| crystal | symmetry | system | theory | remark | result |
|---|---|---|---|---|---|
| LaCu10In | Pmmm | - | DFT (r2SCAN) | - | lattice constant a 4.099 Å; lattice parameter b 4.960 Å; c-axis length 8.643 Å |
| Au3 Pd4 Y1 | Pmma | Ag-for-Au substitution (site 2 of 3), 1 in 12 | DFT (r2SCAN) | - | substitution energy E_sub 0.37 eV |
| Ag2 As1 Cs3 P1 Rb1 | Pm | - | DFT (r2SCAN) | - | hole effective mass (harmonic mean over directions) 1.417 mₑ; Cs4Ag2PAs–Rb4Ag2PAs mixing energy (Amm2 endmembers as reference) 3.331 meV atom⁻¹ |
| Ba2 Cu1 Ge3 | Fmmm | neutral Ba monovacancy (next to 2 Cu and 10 Ge), 24-atom cell, from the pure elements | DFT (r2SCAN) | - | formation enthalpy 3.56 eV |
| Mg13Ag2 | P-1 | Pb substituting for Ag, 1 in 6 | DFT-LDA | doubtful | density of electronic states g(E) within roughly 0.4 eV on either side of the Fermi level 0.366 states/eV per atom |
| Mo2 S3 Se5 V2 | Pm | Bi-for-vanadium substitution (site 2 of 2), 1 in 4 | DFT-LDA | doubtful | cell spin magnetic moment 0.564 μ_B |
| Cu1 Mn1 Pd14 | P4/mmm | neutral Cu on the Pd site (site 1 of 5), 32-atom cell | DFT (r2SCAN) | - | density of electronic states g(E) within roughly 0.4 eV on either side of the Fermi level 1.096 states/eV per atom; degree of spin polarisation around EF -14.84 %; cell spin magnetic moment 15.69 μ_B; highest spin moment of any atom 4.263 μ_B |
| Cd1 Hg1 Mg1 S4 Zn1 | I-4 | - | r2SCAN0 | - | calculated band-gap energy 3.30 eV |
| Ir1 Pt8 | I4/mmm | (110) face, 5.9 Å film | DFT (r2SCAN) | - | calculated band-gap energy 0.00 eV |
| Al2 Ga2 N1 P3 | R3m | (11-20) face, 5.5 Å film | SevenNet-0+D3(BJ) (machine-learned potential) | - | E_surf 0.89 J/m² |
| Ca1 F2 | Fm-3m | - | DFT-LDA | - | electron effective mass 0.55 mₑ |
| rhombohedral Bi2Se3 | - | Re-for-Bi substitution, 1 in 14 | r2SCAN+rVV10 | doubtful: the moment doesn't fit the electron count, so bands are partly filled on this k-mesh | cell spin magnetic moment 2.222 μ_B; highest spin moment of any atom 1.511 μ_B |
| BaMg2P2O8 | P-3 | (10-11) surface, 4.0 Å film | HISS | - | calculated Eg^dir 6.594 eV |
| Cu1 F5 Zn1 | C2/c | Cl-for-F substitution (site 1 of 3), 1 in 20 | vdW-DF2 | not the ground state; doubtful: the moment doesn't fit the electron count, so bands are partly filled on this k-mesh | cell spin magnetic moment 5.575 μ_B; highest spin moment of any atom 0.977 μ_B |
| Al5 Ga1 N5 P1 | R3 | O-for-N substitution (site 2 of 3), 1 in 10 | DFT (PBEsol) | - | cell spin magnetic moment 0.997 μ_B; highest spin moment of any atom 0.261 μ_B |
| Co16 Cu1 Ni3 Ti4 | P-43m | - | DFT (PBEsol) | - | atomic volume 11.4 Å³ per atom |
| Al2 Cu2 Pt1 | P3m1 | (11-20) face, 8.1 Å film | DFT (r2SCAN) | - | density of electronic states g(E) within roughly 0.2 eV on either side of the Fermi level 0.409 states/eV per atom |
| Ag3 Cu1 | P4/mmm | (110) face, 6.0 Å film | DFT (r2SCAN) | - | E_surf 1.10 J/m² |
| Pd1 Pt1 Sc2 | Fm-3m | (110) face, 11.5 Å film | DFT (r2SCAN) | - | E_surf 1.29 J/m² |
| Co1 Ge2 Hf2 | Cmmm | Fe-for-Co substitution, 1 in 6 | DFT (r2SCAN) | - | density of electronic states g(E) within roughly 0.4 eV on either side of the Fermi level 0.342 states/eV per atom; degree of spin polarisation around EF -5.02 %; cell spin magnetic moment 10.25 μ_B; highest spin moment of any atom 2.344 μ_B |
| La2 Mn2 O3 Se2 | I4/mmm | (100) face, 6.0 Å film | hybrid DFT (HSE06) | not the ground state; doubtful: it includes the strain energy of another functional's geometry | E_surf 0.98 J/m² |
| Al8 Pd1 Ti2 | P4/mmm | Mg-for-Ti substitution, 1 in 8 | r2SCAN+SOC | doubtful | substitution energy E_sub 1.65 eV |
| Au1 P1 S2 | Pm | - | HSE06+D3 | - | calculated band-gap energy 1.55 eV |
| Bi1 Cs2 Li1 | Cmcm | neutral Bi monovacancy, 32-atom cell, from the pure elements | SevenNet-0 (machine-learned potential) | - | formation enthalpy 1.38 eV |